wurtzite AlP (P63mc, hexagonal), +2% biaxial strain in the (0001) plane by MACE-MPA-0 (machine-learned potential) => lowest zone-center optical phonon frequency (negative if imaginary) 110.1 1/cm
4H-CSi, +1.5% biaxial strain in the (0001) plane by MEAM (force field) => lowest zone-center optical phonon frequency (negative if imaginary) 124.3 1/cm